Simulation summary

| Compound | System | Theory | Remark | Thermochemical onset at 0 K [eV] |
|---|---|---|---|---|
| gas-phase dissociative electron attachment e⁻ + HNEt2 → CH3CH2NHCH2CH2 + H⁻ | parent molecule: diethylamine | ωB97M-V//ωB97X-D3(BJ) | not checked against measurements | 3.54 |
| dissociative electron attachment to gas-phase PH2(NCO) yielding PH(NCO)⁻ + H | - | CCSD(T)//ωB97X-D3(BJ) | not checked against measurements | 1.64 |
| ionizing collision of an electron with a free GaF2(NH2) molecule producing GaF(NH2) + F⁺ + 2e | - | PBE0-D3(BJ)//ωB97X-D3(BJ) | not checked against measurements | 22.67 |
| electron-impact cracking of PO2Br gas to PO2⁺ + Br + 2e⁻ | - | B2GP-PLYP-D3(BJ)//ωB97X-D3(BJ) | not checked against measurements | 13.48 |
| gas-phase dissociative ionization e⁻ + iPr-fmd → CH3CHNCHNCH(CH3)2⁺ + CH3 + 2 e⁻ | parent molecule: the neutral radical of the N,N'-diisopropylformamidinato ligand | ωB97M-V//ωB97X-D3(BJ) | not checked against measurements | 9.50 |
| electron-impact fragmentation of SiH3(NCO) gas into the positive ion SiH3⁺ and the negative ion NCO⁻ | - | B2GP-PLYP-D3(BJ)//ωB97X-D3(BJ) | not checked against measurements | 9.48 |
| ionizing collision of an electron with a free CoOI2 molecule producing CoOI + I⁺ + 2e | - | ωB97M-V//ωB97X-D3(BJ) | not checked against measurements; includes a large, rough spin-orbit shift; a ground state's spin is unsure | 10.93 |
| gas-phase dissociative ionization e⁻ + PCl2(OiPr) → PCl2⁺ + OiPr + 2 e⁻ | - | r2SCAN-D4//ωB97X-D3(BJ) | not checked against measurements | 12.25 |
| dissociative electron attachment to gas-phase SiF2(OSiH3) yielding SiF(OSiH3)⁻ + F | - | PBE0-D3(BJ)//ωB97X-D3(BJ) | not checked against measurements | 4.19 |
| the gas-phase ion-pair formation e⁻ + AsF4 → AsF3⁺ + F⁻ + e⁻ | - | B2GP-PLYP-D3(BJ)//ωB97X-D3(BJ) | not checked against measurements | 10.36 |
| electron-impact ion-pair formation from gas-phase CH2Cl giving CH2⁺ and Cl⁻ | - | ωB97M-V//ωB97X-D3(BJ) | not checked against measurements | 10.79 |
| gas-phase dissociative ionization e⁻ + InH2(OSiMe3) → InH(OSiMe3)⁺ + H + 2 e⁻ | - | ωB97M-V//ωB97X-D3(BJ) | not checked against measurements | 9.69 |
| gas-phase ion-pair formation e⁻ + GaMe2(CH2Ph) → GaMe(CH2Ph)⁺ + CH3⁻ + e⁻ | - | ωB97M-V//ωB97X-D3(BJ) | not checked against measurements | 8.92 |
| the gas-phase dissociative electron attachment e⁻ + Ru(PF3)4 → Ru(PF3)3⁻ + PF3 | - | ωB97M-V//ωB97X-D3(BJ) | not checked against measurements | -0.74 |
| dissociative electron capture by GeH(NH2) in the gas phase giving GeH + NH2⁻ | - | r2SCAN-D4//ωB97X-D3(BJ) | not checked against measurements | 3.13 |
| electron-impact ion-pair formation from gas-phase RuCl2Br2 giving RuClBr2⁺ and Cl⁻ | - | ωB97M-V//ωB97X-D3(BJ) | not checked against measurements; a ground state's spin is unsure | 8.26 |